Q: What does detailed balance with unit sticking on rev-vdW-DF2 give for RhF₃ on Al/Rh-terminated RhAl(110) (remark: this method missed its lab check on binding energies; some starts fell apart, so it may be short-lived)?
A: The log10(k_des/s⁻¹) at 200 °C is -34.1, the log10(k_des/s⁻¹) at 300 °C is -25.0 and the log10(k_des/s⁻¹) at 400 °C is -18.6.

Task: estimate the detailed balance with unit sticking on optB88-vdW//rev-vdW-DF2 result for cyclo[CH2CH2CH2CHCH] adsorbed on Ru/Si-terminated CsCl-type RuSi(110) (remark: the same calculation in rev-vdW-DF2 missed its lab check on binding energies).
Answer: log10(k_des/s⁻¹) at 200 °C 7.4, log10(k_des/s⁻¹) at 300 °C 9.2 and log10(k_des/s⁻¹) at 400 °C 10.4

Q: What does detailed balance with unit sticking on RPBE//rev-vdW-DF2 give for cyclo[CH₂CH₂CH₂CHCH] adsorbed on δ-phase Ni₂Si(100) with Ni termination (axes b < a < c) (remark: the same calculation in rev-vdW-DF2 missed its lab check on binding energies)?
A: The log10(k_des/s⁻¹) at 200 °C is 12.4, the log10(k_des/s⁻¹) at 300 °C is 13.3 and the log10(k_des/s⁻¹) at 400 °C is 13.8.

Q: What does detailed balance with unit sticking on r2SCAN+rVV10//rev-vdW-DF2 give for adsorbed AlHF₂ on Ir(111) (remark: the same calculation in rev-vdW-DF2 missed its lab check on binding energies; a bond is so stretched that an adsorbate may be little more than its pieces)?
A: The log10(k_des/s⁻¹) at 200 °C is -15.8, the log10(k_des/s⁻¹) at 300 °C is -10.2 and the log10(k_des/s⁻¹) at 400 °C is -6.3.

Q: What does detailed balance with unit sticking on rev-vdW-DF2 give for PF3 adsorbed on Si-terminated NiSi2(111) (remark: this method missed its lab check on binding energies)?
A: The log10(k_des/s⁻¹) at 200 °C is 12.9, the log10(k_des/s⁻¹) at 300 °C is 13.2 and the log10(k_des/s⁻¹) at 400 °C is 13.5.

Task: estimate the detailed balance with unit sticking on rev-vdW-DF2 result for adsorbed SiH₃N(CH₃)₂ on Mo(110) (remark: this method missed its lab check on binding energies; some starts fell apart, so it may be short-lived).
Answer: log10(k_des/s⁻¹) at 200 °C -12.8, log10(k_des/s⁻¹) at 300 °C -7.3 and log10(k_des/s⁻¹) at 400 °C -3.5

Task: estimate the detailed balance with unit sticking on rev-vdW-DF2 result for SiCl3I adsorbed on Co/Si-terminated CoSi(100) (remark: this method missed its lab check on binding energies).
Answer: log10(k_des/s⁻¹) at 200 °C 6.5, log10(k_des/s⁻¹) at 300 °C 8.2 and log10(k_des/s⁻¹) at 400 °C 9.4

Q: What does detailed balance with unit sticking on r2SCAN+rVV10//rev-vdW-DF2 give for MoF₆ on Si-terminated tetragonal MoSi₂(112) (remark: the same calculation in rev-vdW-DF2 missed its lab check on binding energies)?
A: The log10(k_des/s⁻¹) at 200 °C is -18.1, the log10(k_des/s⁻¹) at 300 °C is -12.4 and the log10(k_des/s⁻¹) at 400 °C is -8.4.